formula & space group & case & functional & remark & calculated VBM–CBM gap [eV] & experiment \\
\hline
ZnGa2SiN4 & I-42m & - & GW (G₀W₀@r2SCAN) & - & 4.2 & - \\
ordered Sn0.25Si0.75 & R3m & -1.6% isotropic strain within the (0001) plane & rSCAN & - & 0.2 & - \\
Na2CuAs (sodium copper arsenide) & Cmcm & uniaxial strain ε = +2% along [001] & PBEsol & - & 0.5 & - \\
chalcopyrite silver aluminium telluride & - & uniaxial strain ε = -0.8% along [110] & HLE16 & - & 1.9 & unstrained AgAlTe2 (I-42d): band gap 2.27 eV \\
Na2YScSe2S2 & P2/m & - & RS-DDH & - & 3.0 & - \\
WMo2Se2Te4 & P-6m2 & under biaxial strain of -4.5% in the (0001) plane, other dimensions fixed & HSE06 & - & 0.7 & - \\
La3Lu3Bi2O6 (lanthanum lutetium bismuth oxide) & Cm & - & r2SCAN & - & 0.4 & - \\
gamma-InSe & R3m & +1.5% uniaxial strain along [1-100] & PBEsol+D3 & doubtful: the gap is so narrow that the bands may be crossed or inverted & 0.1 & unstrained InSe (rhombohedral, R3m): band gap 1.32 eV (indirect) \\